DFT results

## ZrTi3Li4 in I4mm
PW91 results
longitudinal acoustic velocity (polycrystalline average): 4.511 km/s
v$_{t}$ (polycrystal): 2.470 km/s
Debye temperature from elastic wave velocities: 306.7 K

## monoclinic Ga$_{4}$Al$_{2}$P$_{5}$N in C2
PET-OMAD-S+D3(BJ) (machine-learned potential) results
longitudinal acoustic velocity (polycrystalline average): 6.441 km/s
v$_{t}$ (polycrystal): 3.543 km/s
Debye temperature from elastic wave velocities: 450.2 K

## spinel CdCr2S4 in Fd-3m
PET-OMat-S (machine-learned potential) results
longitudinal acoustic velocity (polycrystalline average): 5.126 km/s
v$_{t}$ (polycrystal): 2.406 km/s
Debye temperature from elastic wave velocities: 298.9 K
measured: Debye temperature = 415 K (spinel, 172 to 673 K, calorimetric, heat capacity)

## Ta3C2N in R32
DFT-PBEsol results
longitudinal acoustic velocity (polycrystalline average): 6.355 km/s
v$_{t}$ (polycrystal): 3.658 km/s
Debye temperature from elastic wave velocities: 542.5 K

## monoclinic ordered In$_{0.25}$Ga$_{0.25}$Al$_{0.5}$As$_{0.5}$Sb$_{0.5}$ in Pm
DFT-PBE results
longitudinal acoustic velocity (polycrystalline average): 4.316 km/s
v$_{t}$ (polycrystal): 2.443 km/s
Debye temperature from elastic wave velocities: 265.2 K

## ZB gallium arsenide
GFN1-xTB (tight binding) results
longitudinal acoustic velocity (polycrystalline average): 4.297 km/s
v$_{t}$ (polycrystal): 2.313 km/s
Debye temperature from elastic wave velocities: 266.1 K
measured: longitudinal speed of sound = 5.24 km/s, transverse speed of sound = 3.35 km/s (300 K), Debye temperature = 344 K (cubic)

## rhombohedral ordered Al$_{0.75}$In$_{0.25}$Sb$_{0.75}$As$_{0.25}$ in R3m
DFT-PBEsol results
longitudinal acoustic velocity (polycrystalline average): 4.474 km/s
v$_{t}$ (polycrystal): 2.471 km/s
Debye temperature from elastic wave velocities: 267.3 K

## tetragonal FeCu in P4/mmm
PW91 results
longitudinal acoustic velocity (polycrystalline average): 5.132 km/s
v$_{t}$ (polycrystal): 2.533 km/s
Debye temperature from elastic wave velocities: 370.1 K